Calculated properties

## amorphous HfO<sub>2</sub> with 6.7 OH groups/nm², surface O atom (bonded to H and 2 Hf, and to Ta of the adsorbate; 2.4 Å below the adsorbate-free surface's top heavy atom) beside intact adsorbed TaF5, coverage 0.84 × 10¹⁴ cm⁻²
HSE06 ΔSCF on r²SCAN+rVV10 geometries results
remark: its lab check passed, but had no case like this; one small patch, and a learned potential made the glass
core-level O 1s binding energy (from the vacuum level of the adsorbate-free surface, calibrated to one measured line): 537.01 eV
core-level O 1s binding-energy shift (relative to the substrate's own line): 2.66 eV

## Al<sub>2</sub>O<sub>3</sub> (amorphous, 7.2 surface F per nm²), surface O atom (bonded to 3 Al; 3.7 Å below the adsorbate-free surface's top heavy atom) beside intact adsorbed GaEt3, coverage 0.90 × 10¹⁴ cm⁻²
HSE06 ΔSCF on r²SCAN+rVV10 geometries results
remark: its lab check passed, but had no case like this; one small patch, and a learned potential made the glass; the surface is metastable, as it has a lower form; a bond of the surface opens
core-level O 1s binding energy (from the vacuum level of the adsorbate-free surface, calibrated to one measured line): 537.49 eV
core-level O 1s binding-energy shift (relative to the substrate's own line): -0.23 eV

## α-cristobalite SiO2(101) with 4.9 single silanols per nm², O atom (in Cl2H2O2W; bonded to H and W; accepting an H bond from O; one of 2 alike) of the adsorbed product of the step O-WCl3(OH)* + H2O → O-WCl2(OH)2* + HCl (earlier: WCl5 binds at O-H and loses Cl as HCl, then H2O replaces the grafted group's Cl with OH, releasing HCl), coverage 0.61 per nm²
r²SCAN ΔSCF on r²SCAN+rVV10 geometries results
remark: its lab check passed, but had no case like this; the product may have lower forms
core-level O 1s binding energy (from the vacuum level of the adsorbate-free surface, calibrated to one measured line): 537.88 eV
core-level O 1s binding-energy shift (relative to the substrate's own line): -0.10 eV
initial-state part of the O 1s shift (relative to the substrate's own line): 0.41 eV
final-state (screening) part of the O 1s shift (relative to the substrate's own line): -0.51 eV